First-principles data

formula	symmetry	case	method	remark	result	expt.
HfTiSi2O8	Pmmm	-1.5% biaxial strain parallel to (010)	PET-OMAD-S+D3(BJ) (machine-learned potential)	-	energy relative to the unstrained cell 9.617 meV/atom; mean in-plane stress, positive in tension -11.05 GPa	-
Cd2Zn2S3Se	P3m1	-	PBEsol	-	elastic Debye temperature 254.8 K	-
HfSSe	P3m1	+1% biaxial strain in the (0001) plane	PBE0@PBE	-	theoretical band gap 2.18 eV	-
ZrSi3O8	C2/m	-	HSE06@PBE	-	theoretical smallest direct gap 5.213 eV	-
PtCo3Si4	Amm2	-	PBEsol	-	lattice constant a 3.431 Å; lattice constant b 5.657 Å; lattice constant c 9.690 Å; density 8.550 g/cm³; mean distance to the nearest neighbour 2.336 Å; shortest distance from Co to its first shell of neighbours 2.304 Å	-
Ba6SiGeO10	I-42m	-	rigid-ion Morse (force field)	-	volume 17.3 Å³ per atom	-
CdAs2	Pna21	-	PBE	-	electron effective mass 0.17 electron masses	CdAs2 (I4122): electron mass = 0.2 m_e
Na2Mg2CS	P4mm	+1.5% biaxial strain parallel to (001)	PBEsol	-	electron effective mass 0.17 electron masses	-
GeSe	-	sheet, +1.2% uniaxial strain along a shortest lattice vector	HSEsol	-	ionization energy 4.62 eV	-
RuGa	Pm-3m	constrained to the RuSi lattice	PET-OMAD-S (machine-learned potential)	-	shear modulus (Hill average) 121.8 GPa; Young's modulus (Hill average) 322.8 GPa; elastic constant C11 422.3 GPa; elastic constant C12 250.9 GPa; elastic constant C44 154.1 GPa; Poisson's ratio (Hill average) 0.325	-
yttrium orthoscandate	P3m1	under 4.5 GPa pressure	WC	-	theoretical band gap 3.66 eV	YScO3 (phase not stated): band gap = 5.8 eV (film, co-sputtered on Ge)
AgAu3O8	Amm2	-	PBE+D3(BJ)	-	density 8.457 g/cm³; mean distance to the nearest neighbour 2.000 Å; lattice constant a 10.64 Å; lattice constant b 3.086 Å; lattice constant c 9.887 Å; mean distance from the Au site to its 4 nearest neighbours 2.028 Å	-
K4NaCl5	R-3m	+2.4% biaxial strain in the (0001) plane, other dimensions held	PBE	-	theoretical band gap 4.77 eV	-
In4P2NSb	R3m	+1% biaxial strain in the (0001) plane	PBEsol+D3(BJ)	-	density of states within about 0.2 eV of the Fermi level 0.122 states/eV per atom	-
SnGeO4	P-42_1m	shear strain of +4.5% between the [001] and [110] directions	PBEsol	-	hole mass (harmonic mean over directions) 1.413 m_e; energy relative to the unstrained cell 7.194 meV/atom; shear stress 4.739 GPa	-
CaCrO4	I41/amd	+0.75% biaxial strain in the (001) plane	revPBE	-	electron effective mass 1.53 electron masses	-
Pt3Cd4	C2/m	constrained to the Ni3Cd4 lattice	PBE	-	density of states at the Fermi level 0.359 states/eV per atom	-
InGa5Al2N8	Cm	-	PET-MAD-S 1.6 (machine-learned potential)	-	volume 11.6 Å³ per atom	-
Mn2CoO3	Immm	-0.8% biaxial strain parallel to (001)	PBEsol	-	density of states within about 0.2 eV of the Fermi level 0.554 states/eV per atom; spin polarisation near the Fermi level 5.66 %; largest spin moment on one atom 4.039 μB; energy relative to the unstrained cell 0.913 meV/atom; mean in-plane stress, positive in tension -1.730 GPa	-
GaAl3AsSb3	Cm	+2% (100) biaxial strain, out-of-plane dimension fixed	HSE06@PBE	-	theoretical smallest direct gap 0.774 eV	-
In7GaAs8	Pm	-2.25% biaxial strain parallel to (001)	LDA	-	longest distance from In to its first shell of neighbours 2.619 Å; strain normal to the (001) plane 1.454 %	-
Ge5SiN8	I-4	-	vdW-DF-cx	-	theoretical band gap 2.00 eV	-
antiperovskite Li3OF	-	-	SevenNet-0 (machine-learned potential)	without LO-TO splitting	highest zone-center phonon 753 cm⁻¹	-
GeSSe	-	two-dimensional structure, -1.6% equibiaxial in-plane strain	PBEsol	-	mean distance to the nearest neighbour 2.445 Å; height between the outermost atoms 2.938 Å; shortest distance from S to its first shell of neighbours 2.410 Å; longest distance from S to its first shell of neighbours 2.410 Å	-